crystal, case, functional, remark, result
bulk GaAs (F-43m) in which 1.56% of the gallium sites are occupied by mercury (impurity density 3.4×10²⁰ cm⁻³), "periodically doped with neutral impurities, r2SCAN cell parameters from before doping, excluding SOC", r2SCAN, the same calculation in HSE06 missed its lab check, "optical band gap widening 0.192 eV; m*h,opt 0.430 m_e; unscreened plasma energy ħω_p 1.05 eV"
"Mg-substituted GaAlAs₂ (P-4m2, 12.5% of the Ga sublattice, dopant concentration 1.4×10²¹ cm⁻³)", "chemically ordered alloy, periodic neutral impurities, r2SCAN lattice of the undoped host, spin-orbit coupling neglected", HSE06 on r2SCAN geometries, this method missed its lab check, "optical band gap widening 0.500 eV; m*h,opt 0.533 m_e; unscreened plasma energy ħω_p 1.88 eV"
rutile GeO2 (P42/mnm) with Sb on 2.08% of the Ge sites (7.5×10²⁰ cm⁻³), "periodic array of neutral dopants, at the undoped r2SCAN lattice, no spin-orbit coupling", r2SCAN, the same calculation in HSE06 missed its lab check, "optical band gap widening of the undoped host with the same number of electrons in the rigid-band model 1.048 eV; rigid-band electron optical effective mass of the undoped host at equal carrier density 0.412 m_e; unscreened plasma frequency ħω_p (rigid-band model of the undoped host, same electron density) 1.58 eV"
γ-InSe (R3m) with As on 3.12% of the Se sites (5.3×10²⁰ cm⁻³), "bulk layered crystal, periodic array of neutral dopants, site beside 3 In (in its layer's lower half, along z), at the undoped r2SCAN+rVV10 lattice, site symmetry 3m, no spin-orbit coupling", r2SCAN on r2SCAN+rVV10 geometries, "the same calculation in HSE06 missed its lab check; another form is close in energy, and other methods may prefer it", "optical band gap widening 0.495 eV; m*h,opt 0.559 m_e; unscreened plasma energy ħω_p 1.14 eV"